Computed values

wolframite InTaO4 (P2/c) by G0W0@r2SCAN → theoretical excess of the least direct gap over the band gap by G0W0, before the exciton 0.21 eV
CuTe(001) deposited on Nb$_2$O$_5$(001) by r2SCAN+rVV10 → shortest distance across 3.09 Å, interface dipole -0.566 eV
Mn2Co3Si (P63/mmc) by DFT (r2SCAN) → largest atomic moment 3.74 μB, magnetisation 1.99 T, size of the spin polarisation at Fermi level 49 %, lead of parallel spins over the best other order 51 meV per magnetic atom
In(101)/LaSeF(0001) by r2SCAN+rVV10 with HSE06 band edges (remark: this method failed a lab check: a barrier's change between two metals on one substrate) → electron barrier 0.0947 eV, hole barrier 2.35 eV
ZrSeS/MoSi$_2$N$_4$ heterobilayer by r2SCAN+rVV10 with HSE06 band edges → electron barrier from the lower sheet into the upper -1.33 eV
In$_3$GaN$_4$ (Cm) by DFT (r2SCAN) → magnetic moment 0.00 μB per atom
PbBi$_2$S$_4$(100)/SrF$_2$(111) heterojunction by r2SCAN+rVV10 with HSE06 band edges → valence offset (film less substrate) 4.09 eV, conduction offset (film less substrate) -3.70 eV
B$_{13}$C$_2$(0001) deposited on Al(111) by r2SCAN+rVV10 → work of separation 2.93 J/m², shortest distance across 2.16 Å, contact potential 1.18 eV
1L MoSSe (Se side down) contacted by Al(111) by r2SCAN+rVV10 with HSE06 band edges (remark: this method failed a lab check: a barrier's change between two contacts, against spectra) → electron barrier 0.695 eV, hole barrier 1.25 eV
CaTi$_2$O$_4$(001) deposited on SnO$_2$(100) by r2SCAN+rVV10 → shortest distance across 1.94 Å, interface dipole -2.92 eV
AlN(11-20) on top of BaNiO₃(10-10) by r2SCAN+rVV10 → work of separation 1.01 J/m², shortest distance across 1.95 Å, interface dipole 2.66 eV
Sb$_2$Te$_2$Se/GeI$_2$ heterobilayer by r2SCAN+rVV10 → binding energy 12.0 meV/Å², spacing 3.74 Å, interface dipole 0.0514 eV